C on B's site in zinc-blende BP (F-43m) (charge +1) was studied in HSE06, where its distance from C to P (the 4 nearest P) equals 1.92 Å and its stretching force constant between C and P (the 4 nearest P) equals 7.6 eV/Å².
Within r²SCAN, C on In's site in zinc-blende InP (F-43m) (neutral, 1 unpaired electron, C relaxed off the site) is found to have a distance from C to P (the 3 nearest P among the neighbors of C and of its starting site) of 1.86 Å, a stretching force constant between C and P (the 3 nearest P among the neighbors of C and of its starting site) of 8.6 eV/Å², a distance from C to P (the 4th nearest P among the neighbors of C and of its starting site) of 3.12 Å and a stretching force constant between C and P (the 4th nearest P among the neighbors of C and of its starting site) of 0.0 eV/Å².